First-principles data

Within r²SCAN, tetragonal CaMn3Ge (space group I4/mmm, No. 139) is found to have a formation energy of -0.36 eV/atom.
Within r²SCAN, rhombohedral Cs4CI3(02-21) surface (space group R-3m, No. 166) is found to have a surface energy of 0.14 J/m2.
Within r2SCAN+rVV10, MgPd5P4 (space group Pnnm) is found to have a density of 7.24 g/cm³, an energy above competing phases of 113 meV/atom, a cohesive energy of 4.29 eV/atom and a states at Fermi level of 0.27 per eV per atom.
monoclinic Cr3Mo3N5 (space group Cm, No. 8) was studied in r²SCAN, where its lead of parallel spins over the best other order equals -187 meV per magnetic atom.
Mg2CoSe3 (space group P-3m1) was studied in r2SCAN+rVV10, where its volume equals 18.7 Å³/atom.
Within r2SCAN+rVV10, monoclinic CrHfO5 (space group C2/m, No. 12) is found to have a net magnetic moment of 0.00 μB/atom.
orthorhombic Fe2Se3 (space group Pmmn, No. 59) was studied in r²SCAN, where its formation energy equals -0.34 eV/atom.
Within r2SCAN+rVV10, monoclinic SnN2O6 (space group P21, No. 4) is found to have a computed band gap of 2.03 eV.